Within r²SCAN+rVV10 with HSE06 band edges, Ca incorporated on the Mo sublattice in 3R-molybdenum(IV) sulfide (at the chemical-potential limit giving the lowest formation energy, Δμ(Ca) = -4.95 eV, Δμ(Mo) = -2.97 eV (elemental references)) (remark: not checked against measurements) is found to have a formation energy in the 0 charge state with the Fermi level at the valence band maximum of 5.04 eV, a formation energy in the -1 charge state with the Fermi level at the valence band maximum of 5.25 eV, a formation energy in the -2 charge state with the Fermi level at the valence band maximum of 5.98 eV and a formation energy ΔEf with the Fermi level at the center of the bandgap of 4.54 eV.
Within harmonic transition-state theory on r²SCAN+rVV10//rev-vdW-DF2, the reaction Si3H8* → SiH3SiH2SiH2* + H* on Si-terminated tetragonal MoSi2(112) precovered with 3.6 (Cp) per nm² (1.65 nm² of surface per periodic cell) (remark: the same calculation in rev-vdW-DF2 missed its lab check on clean surfaces' barriers; the layer rearranges into a higher form than its reference, and a lower one may exist; the search may have missed a lower arrangement of the layer) is found to have a log10(kf/s⁻¹) at 200 °C of 1.1, a log10(kf/s⁻¹) at 300 °C of 3.0, a log10(kf/s⁻¹) at 400 °C of 4.3, a lg(k_rev/s⁻¹) at 300 °C, site-normalised, unit coverages of 2.9 and a base-10 logarithm of the reaction probability per incident gas molecule at 300 °C, if not blocked by the layer of -10.6.
A complex of C incorporated on the N sublattice and Mg incorporated on the B sublattice in cubic boron nitride (charge 0, atom: B with 1 C at 1.55 Å and 3 N at 1.56 to 1.60 Å, 1.5 Å from the defect) was studied in HSE06 ΔSCF on r²SCAN geometries (remark: such values missed their lab check, which had only other elements), where its B 1s core-level shift relative to the perfect crystal equals -0.33 eV.
A Ga atom (neighbours O at 1.82, 1.83, 1.85 and 1.85 Å; nearest metal Zn at 2.74 Å; 4.88 Å from the defect) at an O vacancy holding one H (charge 0; as H on metal; the missing O was bonded to 2 Ga and 1 Zn; nearest metals Zn at 1.6 Å, Ga at 1.9 Å, Ga at 2.1 Å, Zn at 3.1 Å and Zn at 3.5 Å) in amorphous GaZnO_x (Ga/Zn = 1/2) was studied in r2SCAN (remark: not checked against measurements; a learned potential made the glass; this method's Ga and In couplings were 30 to 70% too small in two measured radicals; the isotropic part lacks core polarization; this form is never the stable one in HSE06), where its ⁶⁹Ga isotropic hyperfine coupling constant equals 52.5 MHz, its principal ⁶⁹Ga hyperfine coupling constant of smallest magnitude equals 48.4 MHz, its ⁶⁹Ga hyperfine coupling Ayy (intermediate-magnitude principal value) equals 48.8 MHz and its ⁶⁹Ga hyperfine coupling Azz (largest-magnitude principal value) equals 60.4 MHz.